Calculated properties

According to r2SCAN, a (3 3 1)-oriented surface of cubic MgAg2Sn [#225] has a work function of 4.5 eV.